AMSET (on r2SCAN's bands) run on SrAl₂C₂ (P3̄m1), wavelength: 405, thickness: 400, diameter: 20, bias: 0.8, gap: HSE06, bands: semilocal finished: μe in the photodiode = 163.8 cm²/(V s), hole drift mobility in the photodiode = 41.3 cm²/(V s)
r2SCAN+rVV10 run on KGe₂Si₅Sb (R3m) finished: modulus of rigidity (G) = 32 GPa, Young's modulus of elasticity = 81 GPa
PBEsol run on (001) ordered OsGe₀.₂₅Si₀.₇₅ surface (P4/mmm) finished: work function Φ = 4.45 eV
DD-r2SCANH with spin-orbit coupling run on Bi₃NbO₇ (P1̄) finished: difference between the lowest direct and fundamental band gaps (E_dir − Eg) in DD-r2SCANH = 0.15 eV
r2SCAN run on manganese tetraboride (MnB₄) (P6₃/mmc), (101̄0) surface plane finished: work function Φ = 4.87 eV
r2SCAN+rVV10 run on AgSi2P3 (Cmc21), (010) surface finished: surface energy = 0.82 J m⁻²
r2SCAN run on Sc3NbBe4Si4 (P-3m1), (11-28) surface finished: work function Φ = 4.19 eV
r2SCAN run on (101̄0) Li₆BeO₄ surface (P6₃mc) finished: valence band maximum below the vacuum level = 4.00 eV
DD-RSH-CAM with spin-orbit coupling run on ordered Ga₀.₅Al₀.₅F₃ (R3̄) finished: calculated band gap Eg = 13.63 eV
r2SCAN run on Sr₃La₄C₁₄ (Immm) finished: magnetization M = 0.00 Bohr magnetons per atom
r2SCAN run on MnTaO₄ (Cmmm) finished: volume = 11.3 Å^3/atom
r2SCAN run on Sr₂Fe₂O₅ (Ima2) finished: modulus of rigidity (G) = 55 GPa, Young's modulus of elasticity = 145 GPa
r2SCAN+DMFT at 600 K with a fixed double counting run on Er₃Co₂Ge₄ (C2/m) (remark: 4f levels left out) finished: DMFT-calculated visible light transmission (VLT) through a 10 nm metal layer = 30 %, calculated paramagnetic-state gap in the dynamical mean-field theory calculation of optical properties = 0.0 eV, DMFT optical spectral weight below 0.5 eV relative to band theory = 98 %, DMFT absorption coefficient at 5000 nm = 23.5 per μm, 5000 nm optical reflectivity within DMFT = 82 %, DMFT solar absorptance of a flat surface = 49 %
HSE06, on the structure from r2SCANh, of the electrons alone, at long wavelengths run on BaPbTi₂O₆ (R3m) finished: HSE06 refractive index = 2.343, optical birefringence from the HSE06 hybrid functional = 0.136
optB86b-vdW run on LuHf₂B₂N₂ (R3̄m) finished: volume = 11.3 Å^3/atom
r2SCAN run on LaGaN₂ (Pna2₁) finished: electronic contribution to the dielectric constant = 6.76, min ω_opt(Γ) = 57 cm-1, ω_max(Γ) with LO–TO splitting = 679 cm-1, average frequency ω_avg of the polar lattice vibrations = 221 cm-1
a model fitted to full electron-phonon transport (PBEsol, on bands fitted to HSE06's, with spin-orbit coupling) run on cubic boron arsenide (F4̄3m) finished: p-type PF_max (averaged over directions, model fitted to full electron-phonon matrix elements) = 100 μW/(cm K²)
r2SCAN run on La₃BiO₃ (C2/c) finished: ρ = 6.44 g/cc, decomposition energy ΔEd (compound minus competing phases) = -44 meV/atom, cohesive energy per atom = 6.29 eV/atom, total DOS at the Fermi energy = 0.15 per eV per atom
r2SCAN run on TiNiPd₂ (Cmcm) finished: transport spin polarisation Pt (negative for minority spin) = 0.00 %, ωp,min over all directions = 1.93 eV, plasma frequency maximized over polarization directions = 2.36 eV, ρλ figure of merit = 43.5 10⁻¹⁶ Ω m², ρ0λ along the optimal transport axis = 29.3 10⁻¹⁶ Ω m², ρ0λ along the worst transport axis = 65.0 10⁻¹⁶ Ω m²
r2SCAN+rVV10 run on indium(III) arsenide (InAs) (Pa3̄) finished: heat of formation = -0.26 eV/atom [expt.: InAs (F-43m): formation enthalpy = -58.6 kJ/mol (298 K)]
Boltzmann equation in PET-MAD, on a structure that the potential relaxed and DFT didn't run on Rb₃InBiAs (Ima2), temperature: 300 finished: mean lattice thermal conductivity κL at 300 K (BTE, machine learning potential) = 0.29 W/(m·K), MLIP-BTE lattice thermal conductivity κL in the best-conducting direction at 300 K = 0.41 W/(m·K), lattice contribution to the thermal conductivity at 300 K, minimized over direction (Boltzmann equation, ML interatomic potential) = 0.22 W/(m·K), lattice thermal conductivity anisotropy ratio κ_max/κ_min at 300 K (BTE, machine-learned potential) = 1.81, average lattice thermal conductivity without isotope scattering at 300 K from the Boltzmann transport equation with a machine-learned interatomic potential = 0.29 W/(m·K), mode-averaged relative phonon linewidth ⟨Γ/ω⟩ (MLFF + BTE, 300 K) = 5.33 %
HSE06 run on B₆TeO₁₂ (R3̄) finished: calculated band gap Eg = 5.51 eV
r2SCAN run on Ta₂Nb₂V₇Ge (R3̄m) finished: resistivity ρ at 300 K = 163.3 μΩ-cm
r2SCAN run on (102) MgZnTiGeN₄ surface (I4̄) finished: surface energy = 1.94 J m⁻²